First-principles data

ScZr3S (space group Pm-3m) / PBEsol / density of states within about 0.4 eV of the Fermi level 0.928 states/eV per atom / shear modulus (Hill average) 58.14 GPa / Young's modulus (Hill average) 148.3 GPa / elastic constant C11 245.3 GPa / elastic constant C12 42.16 GPa / elastic constant C44 39.31 GPa
GaAlB2P4 (space group Cm) / HSE06 / calculated widest gap near the Fermi level 1.350 eV / calculated gap between filled and empty levels 1.350 eV
Pd3Cu2(110) surface (space group P4/mmm), d_slab = 7.7 Å / EAM (force field) / surface energy 1.62 J/m²
Mg4Pd5Au4 (space group C2/m) / r2SCAN / density of states within about 0.4 eV of the Fermi level 0.329 states/eV per atom
Na4AuCoO5 (space group Cmcm), neutral vacant gold site, 44-atom host supercell / r2SCAN / mean outward shift of the defect site's first shell of neighbours 0.201 Å / largest shift of a host atom 0.296 Å
Sc2SbSe(11-20) surface (space group P-6m2), d_slab = 9.8 Å / r2SCAN / density of states within about 0.2 eV of the Fermi level 0.476 states/eV per atom
chalcopyrite copper aluminium diselenide / vdW-DF-C09 / calculated widest gap near the Fermi level 1.200 eV / calculated gap between filled and empty levels 1.200 eV [expt.: band gap = 2.7 eV]
Cd2In3AlO8 (space group R-3m) / vdW-DF2 / calculated widest gap near the Fermi level 1.288 eV / calculated gap between filled and empty levels 1.288 eV
PdNi2Sn4 (space group C2/m), (110) surface, 7.8 Å film / MACE-MPA-0 (machine-learned potential) / surface energy 0.89 J/m²
Mg4Au3Ga (space group P4/mmm), (110) surface, 6.9 Å film / LDA / work function 4.27 eV
TiAlBr2Cl4 (space group P-1) / MACE-MPA-0 (machine-learned potential) / elastic Debye temperature 297.5 K
MgCu2SiS2Se2 (space group Fmm2) / PET-OMat-S (machine-learned potential) / bulk modulus 67 GPa